DFT results

Q: What does DFT (r2SCAN) give for Tc substituting for Ga in monoclinic InGaZnO4 (IGZO) in P2/m, monoclinic (cations ordered, energetically most favourable configuration at each charge) (remark: the supercell may bias an open shell's anisotropy; not checked against measurements)?
A: The change in formation energy per unit tensile biaxial strain in the (001) plane for charge state +1 with the Fermi level at the valence band maximum is 9 meV/% and the formation energy strain slope, uniaxial tension ∥ [100], q = +1, E<sub>F</sub> − E<sub>VBM</sub> = 0 is 38 meV/%.

Q: What does rev-vdW-DF2 give for substitutional Pt at the Ru site 0.2 Å below the Ru/Si-terminated (110) surface of CsCl-type RuSi?
A: The height of Pt relative to the top atomic plane of the clean surface is -0.09 angstrom, the off-site relaxation distance of platinum is 0.08 angstrom, the nearest-neighbor Pt–Si distance is 2.55 angstrom, the nearest-neighbor Pt–Ru distance is 2.90 angstrom, the net Bader charge of Pt is -0.96 e and the maximum host-atom displacement is 0.07 angstrom.

Q: What does B2GP-PLYP-D3(BJ)//ωB97X-D3(BJ) give for the gas-phase dissociative electron attachment e⁻ + Ni(EtCp)H → NiH⁻ + EtCp (remark: not checked against measurements; a ground state's spin is unsure)?
A: The thermochemical reaction threshold ΔE(0 K) is 2.71 eV.

Q: What does optB88-vdW//rev-vdW-DF2 give for atomic O adsorbed on Rh(211) precovered with 1.7 hfac per nm² (1.78 nm² cell, hfac: hexafluoroacetylacetonate) (remark: the same calculation in rev-vdW-DF2 missed its lab check on clean surfaces; the search may have missed a lower arrangement of the layer)?
A: The E<sub>f</sub> (vs. H<sub>2</sub>O(g), H<sub>2</sub>(g)) is 0.05 eV.

Task: estimate the HSE06 on r2SCAN+rVV10 geometries result for Y-doped wurtzite GaN with Y on 8.33% of cation sites (biaxially strained (-3%) (0001) film, single Ga<sub>44</sub>Y<sub>4</sub>N<sub>48</sub> SQS, coherent polarization reversal through the layered hexagonal phase).
Answer: calculated energy gap (at the transition state) 2.78 eV

Q: What does r2SCAN+rVV10 give for the reaction Si-O + HF → Si-F + H-O of one molecule with one Si-O bond in fluorosilicate glass (SiOF) with 7 atomic percent fluorine (model composition Si<sub>36</sub>F<sub>8</sub>O<sub>68</sub>) (at one 1.63 Å bond picked for a low product, with the attacked Si bonded to 4 O, and the leaving O to 2 Si at an angle of 123° to the bond, at the transition state) (remark: the glass is a bond-switching model)?
A: The ν<sub>imag</sub> (rest of the glass frozen) is 516 cm-1, the leaving-group distance d(Si–O_lg) at the attacked Si is 1.80 angstrom, the distance from the molecule-derived F to the attacked Si site is 1.93 angstrom, the interatomic distance between the reacting molecule's F and the migrating H is 1.16 angstrom and the distance between the leaving O and the transferred H is 1.20 angstrom.

Task: estimate the B2GP-PLYP-D3(BJ)//ωB97X-D3(BJ) result for gaseous Fe(O2CH)2 (name: bis(formato)iron) (remark: not checked against measurements).
Answer: vertical ionization energy 9.51 eV and adiabatic ionisation potential (AIP) 9.03 eV

Task: estimate the RPBE-D3//r2SCAN+rVV10 result for atomic Cl adsorbed on amorphous SiO2 with 4.1 Si-CH3 per nm² (coverage 0.69 per nm², reacted: on 1 Si, CH3 came loose from the slab, and in the surface 1 Si-C bond opened) (remark: not checked against measurements; one small patch, and a learned potential made the glass; other products may be lower).
Answer: reactive adsorption energy relative to the gas-phase molecule (negative = exothermic) -1.11 eV